First-principles data

compound  space group  functional  result
Ge<sub>2</sub>S<sub>4</sub>F  P2<sub>1</sub>/c, monoclinic  r2SCAN+rVV10  calculated minimum direct energy gap 2.50 eV
Fe<sub>4</sub>In<sub>2</sub>O<sub>9</sub>  P-3c1, trigonal  HSE06  calculated minimum direct energy gap 3.48 eV
AgTiVO<sub>5</sub>  Pmn2<sub>1</sub>, orthorhombic  r²SCAN  calculated minimum direct energy gap 1.60 eV
Al<sub>2</sub>SiTe  I-42d, tetragonal  HSE06  calculated minimum direct energy gap 1.58 eV; calculated electronic band gap E<sub>g</sub> with SOC included 1.45 eV
Li<sub>2</sub>(B<sub>2</sub>H<sub>7</sub>)(BH<sub>4</sub>)  Cmmm, orthorhombic  r²SCAN  calculated minimum direct energy gap 6.30 eV
CuZn<sub>2</sub>O<sub>3</sub>  P-4m2, tetragonal  r²SCAN  calculated minimum direct energy gap 0.52 eV
CsRbPbSn  C2/c, monoclinic  r2SCAN+rVV10  calculated minimum direct energy gap 1.21 eV
YZrIrO6  Pca21  HSE06  calculated minimum direct energy gap 1.78 eV; crystallographic density D<sub>x</sub> 7.04 g/cm3